Calculated properties

[PBEsol+DMFT] trigonal Fe-In compound Fe2In3 (P-3m1, trigonal): maximum long-time d-shell magnetic moment in the paramagnetic phase = 1.740 μB, max. instantaneous d moment = 2.264 μB, quasiparticle mass enhancement = 4.440